reduced-density amorphous InGaZnO4 (ρ = 5.53 g cm⁻³), 12 non-hydroxyl O atoms (those within 4 Å of the defect) at interstitial H (charge +1; as a hydroxyl; nearest metals In at 2.5 Å, Zn at 2.6 Å, In at 2.6 Å, Zn at 2.7 Å and Ga at 2.9 Å)
functional: r²SCAN
remark: not checked against measurements; a learned potential made the glass; includes a lasting rearrangement of the glass; without the cell's charged background, about 0.2 eV higher per unit of positive charge
average initial-state O 1s core-level binding energy shift relative to the same atoms in the defect-free structure: -0.03 eV

SiO2(101) (α-cristobalite, single SiOH: 4.9 nm⁻²), O atom (in Cl3HHfLaO2; bonded to H and La; accepting an H bond from O) of the adsorbed product of the step La-O-H* + HfCl4 → La-O-HfCl3* + HCl (earlier: LaCp3 binds at O-H and loses Cp as CpH, then H2O replaces the grafted group's Cp with OH, releasing CpH (twice)), coverage 0.61 × 10¹⁴ cm⁻²
functional: r2SCAN ΔSCF on r2SCAN+rVV10 geometries
remark: its lab check passed, but had no case like this; the product may have lower forms
O 1s BE (vs. E_vac of the adsorbate-free surface, one-point calibration to experiment): 536.38 eV
O 1s CLS relative to the substrate component: -1.60 eV
initial-state O 1s chemical shift referenced to the substrate signal: -1.47 eV
O 1s final-state shift vs. the substrate line: -0.13 eV